Simulation summary

## Sr2Al2Te5 (space group P-3m1, no. 164)
HSE12s results
computed minimum direct band gap: 0.868 eV

## La2MoO6 (space group I-42m)
WC results
remark: doubtful
hole eff. mass (directional harmonic avg.): 2.177 m₀

## Zr3Rh2Pt (space group P4/mmm, no. 123)
PBEsol results
cell volume per atom: 18 Å³ per atom

## FeIr3 (space group Pm-3m), -1.6% uniaxial strain along [001]
LDA results
density of electronic states g(E) within roughly 0.4 eV on either side of the Fermi level: 1.114 states/eV per atom
max. atomic spin moment ms: 2.111 μ_B